Computed values

We ran r²SCAN on rescaled PBEsol geometries on a freestanding (0001) thin film (t = 2.97 nm) of Co (cobalt) (P6_3/mmc, hexagonal) (15 ML thick) (remark: this method missed its lab check on elements' work functions) and found that its work function is 4.91 eV.
When the gas-phase ion-pair formation e⁻ + Mo(CNMe) → Mo⁺ + CNMe⁻ (as loosely held pieces) + e⁻ (CNMe: methyl isocyanide) is calculated with B2GP-PLYP-D3(BJ)//ωB97X-D3(BJ) (remark: not checked against measurements; a ground state's spin is unsure; spin-contaminated), the 0 K thermochemical threshold energy is 7.77 eV.
When the reaction N-H* + Si(nPr)(OMe)3 → N-Si(nPr)(OMe)2* + MeOH (first ligand exchange) on β-Si3N4(0001) with 6.0 surface NH2 and 6.0 surface NH species per square nanometre (cell cross-section 1.50 nm² parallel to the surface) is calculated with r²SCAN+rVV10, the transition-state interatomic distance of the H–O bond made in the reaction is 1.37 angstrom, the transition-state interatomic distance of the Si–N bond made in the reaction is 1.82 angstrom, the d(N–H) at the TS (bond cleaved) is 1.15 angstrom, the d(Si–O) at the TS (bond cleaved) is 2.33 angstrom and the lower bound on the TS imaginary frequency is 379 cm^-1.
We ran PBEsol (partly with r²SCAN force constants) + T-matrix and Boltzmann transport on iron substituting for germanium in zinc-blende GeSi (ordered model, charge q = 0, n_def = 1×10²⁰ cm⁻³) (remark: the same calculation in r2SCAN missed its lab check; from a small supercell, whose images affect the defect strongly; the real, disordered material conducts heat much less well) and found that its lattice thermal conductivity κL at 300 K in the mass-only approximation for defect scattering is 101 W/mK and its κL (300 K, defect IFC perturbation only) is 68.7 W/mK.
We ran DFT-PBEsol on Mo3Al with an amorphous structure (quenched from the melt) (remark: a learned potential made the glass) and found that its dens. is 8.47 g/cm^3 and its volume change from the Pm-3n crystal with as many atoms (uncertain by 0.5 points or more) is 4.4 %.
We ran HSE06 on r²SCAN geometries on an O atom (bonded to 2 In and 1 Ga; 3.15 Å from the defect) at an O vacancy (charge 0; the missing O was bonded to 1 In and 2 Ga; nearest metals Ga at 1.5 Å, Ga at 1.7 Å, In at 2.4 Å, In at 3.2 Å and Ga at 3.6 Å) in InGaZnO4 (amorphous, quench rate = 3 K/ps) (remark: such values missed their lab check; a learned potential made the glass) and found that its ¹⁷O QCC (C_Q) is 5.71 MHz.
When the bond scission of adsorbed AlH2I that gives AlHI* and H* on molybdenum (110) is calculated with harmonic transition-state theory on RPBE//rev-vdW-DF2 (remark: a bond is so stretched that an adsorbate may be little more than its pieces), the log10 k_fwd (s⁻¹) at 200 °C is 12.7, the log10 k_fwd (s⁻¹) at 300 °C is 12.8 and the log10 k_fwd (s⁻¹) at 400 °C is 12.9.
When a surface Al atom (bonded to 4 O; 3.4 Å below the adsorbate-free surface's top heavy atom) beside intact adsorbed MoF6 on a-Al2O3 with OH coverage of 7.2 nm⁻² (at a coverage of 0.90/nm²) is calculated with PBEsol ΔSCF on r²SCAN+rVV10 geometries (remark: its lab check passed, but had no case like this; one small patch, and a learned potential made the glass; the surface is metastable, as it has a lower form; includes a rearrangement of the slab; its calibration, in a metal, may not carry over; at best metastable, as a reacted form is lower; a bond of the surface opens), the Al 2p3/2 core-electron binding energy (CEBE) from the adsorbate-free substrate's vacuum level on a scale anchored to one measured line is 79.68 eV.
When the reaction of TiCl4 with SiH4 to form Ti(SiH3)Cl3 and HCl in the gas phase is calculated with ωB97M-V//ωB97X-D3(BJ) (remark: not checked against measurements), the enthalpy of the singlet transition state relative to the separated reactants at 298 K is 190.2 kJ/mol.
We ran rev-vdW-DF2//r²SCAN+rVV10 on the reaction Ru(EtCp)2 → C14H17Ru* + H* (by C-H scission, on the surface's metal atoms; Ru(EtCp)2 = bis(ethylcyclopentadienyl)ruthenium) on Ru(0001), with a quarter layer of O in hcp hollows (2×2) (1.01 nm² cell) (remark: r2SCAN+rVV10 missed its lab check on barriers) and found that its apparent activation energy relative to the separated reactants is -0.81 eV.
We ran ωB97M-V/SMD//B3LYP-D4 on the first intermediate of Si-N bond cleavage by H3PO4 in the silicon nitride cluster model Si(NHSiH3)2F-NHSiH3 in water (3 further explicit waters, etchant at 1 mol/L, associative path; at this point: adduct) and found that its Si-N Wiberg bond order (bond to the leaving group) is 0.72, its intrinsic atomic orbital (IAO) charge on the Si center is 1.78 e, its IAO atomic charge on the departing N atom is -1.16 e and its Wiberg bond index of the newly formed Si–O bond is 0.35.
We ran RPBE//rev-vdW-DF2 on Mo((CH3)3CN)2 adsorbed on Si-terminated tetragonal MoSi2(112) (remark: the same calculation in rev-vdW-DF2 missed its lab check) and found that its ΔE_form (ref. Mo(s), CH4(g), NH3(g), H2(g)) is 7.37 eV.